First-principles data

| Formula | System | Theory | Remark | Gibbs free energy of the product complex relative to the separated reactants at 25 °C [kJ mol⁻¹] |
|---|---|---|---|---|
| the aqueous cleavage of the W-O bond of WO2(OH)-OWO2OH (a cluster model of WO3) by Cl⁻ | 3 further explicit waters, etchant at 1 mol/L, a path on which the metal first binds the new group | PBE0-D3(BJ)/SMD//B3LYP-D4 | this method missed its lab check; includes the metal's uptake of water; the metal may hold too few waters; forms with a further bridge, which can be much lower, were left out | -4.6 |